| formula | space group | method | computed band gap [eV] |
|---|---|---|---|
| Ce1 N6 Pa2 Pu3 | No. 12 | HSE | 0.00 |
| Br2 H1 Pu1 | No. 194 | r2SCAN+rVV10 | 0.67 |
| MgZn4Co6O16 | Cm | r2SCAN+U | 0.60 |
| C6H16GaNO | No. 4 | HSE | 6.12 |
| Ag1 Br1 O4 Tc1 | No. 12 | r²SCAN | 0.84 |
| B10 Ca2 Ni1 | No. 55 | r²SCAN | 0.00 |
| Cl6 Cr1 Cs1 Sr1 | No. 149 | HSE | 4.34 |
| Sc2O2Se | P63/mmc | HSE | 2.17 |